[DD-PBE0 on HSE06 geometries] Si-I, C interstitial complexed with a substitutional Sn dopant (C_i–Sn_Si), charge +1, spin 1/2, about Cs symmetry, nucleus: Si with 4 Si at 2.31 to 2.36 Å, 3.39 Å from the atom with the most spin, mean of 2 alike (remark: sensitive to the k-mesh; rough, as it's sensitive to the k-mesh; the isotropic part lacks core polarization): isotropic hyperfine constant a(²⁹Si) = -37.3 MHz, anisotropic ²⁹Si hyperfine constant b (A∥ = a + 2b) = -4.82 MHz